Calculated properties

* amorphous indium gallium oxide with an atomic In:Ga ratio of 3:1, In atom (bonded to 5 O; 3.84 Å from the defect) at interstitial H (charge -1; as a hydroxyl; nearest metals In at 2.4 Å, Ga at 2.6 Å, In at 2.6 Å, In at 2.7 Å and In at 2.8 Å): r2SCAN (remark: not checked against measurements; a learned potential made the glass; it may ionize in a larger cell; metals trap two of the electrons, and in HSE06 such forms are almost never as stable as charge +1; without the cell's charged background, about 0.2 eV higher per unit of positive charge; with the core hole its sign may differ) initial-state In 1s binding-energy shift (relative to its element's mean in the defect-free film) -0.05 eV, initial-state In 1s binding-energy shift (relative to the same atom without the defect) 0.06 eV